Calculated properties

Compound  Case  Method  Remark  Energy gain per atom on clustering of isolated adatoms (positive if clustering is favourable) [eV]  Dissociation energy for loss of one atom as an isolated adatom [eV]  per-atom atomisation energy of the adsorbed cluster into gas-phase atoms, leaving the clean slab [eV]
cluster of 2 Bi atoms on Ir(111)  lowest-lying isomer found, unreacted with the support  DFT-PBEsol  the same calculation in r2SCAN+rVV10 missed its lab check  -0.04  -0.08  4.57